Simulation summary

1. YPrH6 (P4/mmm, #123): PBEsol+U (remark: doubtful) density of states N(E) averaged over approximately EF ± 0.4 eV 0.354 states/eV per atom, spin polarisation in the vicinity of the Fermi level 87.35 %
2. ZrAl2Ru3 (P-3m1): DFT-PBE density of states N(E) averaged over approximately EF ± 0.4 eV 0.627 states/eV per atom, ZrRu–AlRu mixing energy (Pm-3m endmembers as reference) -21.93 meV per atom
3. WTaN2 (P-6m2), neutral W vacancy, 36-atom cell: DFT-PBE density of states N(E) averaged over approximately EF ± 0.4 eV 0.192 states/eV per atom
4. GaInSb2 (R3m, #160), substitutional Te impurity at the Sb site (Te_Sb) (next to 4 In), 6.25% Te: DFT-PBE density of states N(E) averaged over approximately EF ± 0.4 eV 0.111 states/eV per atom